First-principles data

r2SCAN gives BaAgAuZn in R3m a C_abs/V of a small sphere in water (400–700 nm) of 35 μm²/μm³ and a C_abs/V of a small sphere in water (700–1350 nm) of 5.7 μm²/μm³.
r2SCAN+rVV10 gives SrIn2S4 in Fddd an effective electron mass in the a direction of 0.20 m_0, an electron effective mass along the c axis of 0.39 m_0 and an effective mass of electrons along the crystallographic b axis of 0.40 m_0.
r2SCAN predicts that TlInRe2O8 in P-3m1 has a Vzz at the Re nucleus of 3.89 ×10²¹ V/m², an electric field gradient asymmetry η at the rhenium nucleus of 0.00, a Re quadrupolar coupling magnitude of 182 MHz and a highest pure quadrupole resonance frequency of rhenium of 54.7 MHz.
r2SCAN+U predicts that Rb4KPu3O12 in I4/m has a Vzz at the Rb nucleus of 4.51 ×10²¹ V/m², an electric field gradient asymmetry η at the rubidium nucleus of 0.15, a Rb quadrupolar coupling magnitude of 14.5 MHz, a highest pure quadrupole resonance frequency of rubidium of 7.30 MHz, a Vzz at the K nucleus of -0.43 ×10²¹ V/m² and an electric field gradient asymmetry η at the potassium nucleus of 0.00.
r2SCAN gives Ba2Sn8Bi in P-1 a Ba-5d N(EF) per eV per Ba atom of 0.33, a Sn-5s N(EF) per eV per Sn atom of 0.073, a Sn-5p N(EF) per eV per Sn atom of 0.32, a Bi-6s N(EF) per eV per Bi atom of 0.032 and a Bi-6p N(EF) per eV per Bi atom of 0.47.
r2SCAN gives Ca2Pt3CuAs4 in P-4m2 a (ρλ)_max (worst transport axis) of 40.1 ×10⁻¹⁶ Ω m².
r2SCAN+U predicts that Ba2CrSbO6 in Fm-3m has a compression modulus of 162 GPa.
r2SCAN predicts that Sr5Ga2Al3Sn in P-6m2 has a shear elastic modulus of 26.7 GPa, a Young's modulus (Y) of 65.6 GPa, a Poisson's ratio σ of 0.23, a density ρ of 4.18 g/cc, a B of 40.2 GPa and a universal anisotropy index A^U of 0.02.
r2SCAN gives NaSbP2S6 in P21 an elastic stiffness C11 of 31.3 GPa, an elastic stiffness C12 of 12.3 GPa, an elastic stiffness C13 of 10.5 GPa, an elastic stiffness C22 of 22.5 GPa, an elastic stiffness C23 of 12.6 GPa and an elastic stiffness C33 of 26.0 GPa.
r2SCAN predicts that Li2AuIn in F-43m has a C_abs/V of a small sphere in water (400–700 nm) of 55 μm²/μm³ and a C_abs/V of a small sphere in water (700–1350 nm) of 1.5 μm²/μm³.
r2SCAN+rVV10 predicts that BaAg3Sb2 in P-3m1 has a formation energy from the elements of -0.40 eV/atom.
r2SCAN predicts that Mg6Ga5N in R-3c has a C_abs/V of a small sphere in water (400–700 nm) of 9.9 μm²/μm³ and a C_abs/V of a small sphere in water (700–1350 nm) of 4.5 μm²/μm³.